| compound | symmetry | case | measured | functional | remark | result |
|---|---|---|---|---|---|---|
| strontium magnesium tungstate | I4/m, No. 87 | - | - | DFT (r2SCAN) | - | volume per atom 12.4 Å3/atom |
| (001)-oriented AgInSn2Se2S4 surface | I4_1/amd, No. 141 | - | - | DFT (r2SCAN) | - | IP 6.04 eV |
| Ta3Ni4Si2 | Cmcm, No. 63 | - | - | DFT (r2SCAN) | - | charge-current spin polarization Pj (majority spin positive) 55 %; smallest principal plasma frequency 1.47 eV; maximum directional plasma frequency ωp,max 2.29 eV; ρλ figure of merit 28.3 10⁻¹⁶ Ω m²; best-axis ρλ product 19.3 10⁻¹⁶ Ω m²; ρλ along the worst axis 38.3 10⁻¹⁶ Ω m² |
| Hf2AuC | P4/nmm, No. 129 | - | - | DFT (r2SCAN) | - | volume per atom 16.1 Å3/atom |
| tricalcium divanadate | C2/m, No. 12 | - | Ca3V2O8 (R3c): formation enthalpy -3782.5 kJ/mol (298 K) | DFT (r2SCAN) | - | formation enthalpy -3.08 eV per atom |
| Co13Zn2GeN3 | C2/m, No. 12 | - | - | DFT (r2SCAN) | - | bulk modulus B0 216 GPa |
| CsCu2Sb | P42_12, No. 90 | - | - | vdW-DF3-opt2 | - | formation enthalpy -0.19 eV per atom |
| sodium wolframate | Cmcm, No. 63 | - | - | DFT (r2SCAN) | - | energy relative to competing phases 45 meV atom⁻¹ |
| Zn2BPN4 | I-4 | (103) surface | - | DFT (r2SCAN) | may be polar | surface energy 2.05 J/m² |
| Nb2SiS4F3 | Cm, No. 8 | - | - | vdW-DF3-opt2 | - | theoretical density 3.30 g/cm³; density of states at the Fermi level 0.225 per eV per atom |
| RbAg(OH)4 | C2/m, No. 12 | - | - | r2SCAN+rVV10 | - | net magnetization 0.00 μB/atom |
| Sr2TaN3 | C2/c, No. 15 | - | - | hybrid DFT (HSE06) | - | calculated band gap 3.52 eV |
| H4TeO5 | C2/c | - | - | hybrid DFT (HSE06) | - | net magnetization 0.00 μB/atom |
| ZnAl6GeP8 | Pmn21 | - | - | DFT (r2SCAN) | - | formation enthalpy -0.62 eV per atom |
| NaW3Si6 | P4/mmm, No. 123 | - | - | r2SCAN+rVV10 | - | net magnetization 0.00 μB/atom |
| NaZr8Al2Sn4N4 | Pm | - | - | DFT (r2SCAN) | - | theoretical density 5.97 g/cm³; energy relative to competing phases 130 meV atom⁻¹; cohesion energy 5.53 eV per atom; density of states at the Fermi level 0.29 per eV per atom |
| Ti4Ni5Sb5 | I-4 | (310) surface, no spin | - | DFT (r2SCAN) | - | surface energy 1.58 J/m² |
| ordered Cs0.5Na0.5BaHgTeSeF | C2/m, No. 12 | - | - | G0W0 with spin-orbit coupling | - | calculated band gap 2.56 eV |
| (001)-oriented Ba8SiO6 surface | I4/mmm, No. 139 | - | - | RPBE | - | RPBE adsorption energy of C 2.50 eV |
| RaTe | Pm-3m | (110) surface | - | r2SCAN+rVV10 | about 0.4 eV less on a face of like energy | electron affinity χ from a semilocal functional 2.49 eV; ionization energy (IE) calculated with a semilocal XC functional 4.02 eV |
| (10-15)-oriented K2La5In2Te6 surface | P-3m1, No. 164 | - | - | DFT (PBEsol) | - | surface energy 0.45 J/m² |
| Ga2O3 | Ia-3 | element: O | - | r2SCAN, with a core hole | - | average O 1s binding energy (core-hole method) 528.34 eV; site-to-site spread in O 1s binding energy (max − min) 0.00 eV |
| (001)-oriented Pa2GeO6 surface | P-1, No. 2 | - | - | r2SCAN+rVV10 | - | IP 5.76 eV |
| ScZrC | Imma | dilute O solute | - | DFT (r2SCAN) | - | enthalpy of solution of O substituting for C -6.39 eV; ΔH_sol(O on C site) at saturation 0.46 eV; relaxation volume of O on the C site -4.8 Å³ |